Calculated properties

## Sn3SSe2 (P-3m1), (10-10) facet, 7.2 Å film
LDA results
E_vac − E_VBM: 5.24 eV

## silver cobalt gallium oxide AgCoGaO3 (Pmn21), (100) facet, 4.0 Å film
r2SCAN+rVV10 results
remark: doubtful: it includes the strain energy of another functional's geometry
surface formation energy: 0.81 J/m²

## magnesium zinc oxide MgZn3O4 (Cm), (010) facet, 8.1 Å film
rigid-ion Morse (force field) results
surface formation energy: 1.27 J/m²

## CsCl-type ScAg, (110) facet, 7.3 Å film
PBE results
mean distance to the closest neighbouring atom: 2.902 Å
slab thickness d between the centres of the outermost atoms: 4.795 Å
closest atom–atom distance: 2.855 Å